{"formula": "Zr2CoNiSi2", "sg": "C2/m", "case": "-0.75% uniaxial strain along [100]", "xc": "HSE06", "theoretical VBM–CBM gap [eV]": 0.00}